- La5Sc4Au4 (space group I4/m): r2SCAN Sc–Au nearest-neighbor distance 2.76 Å, La–Au nearest-neighbor distance 3.20 Å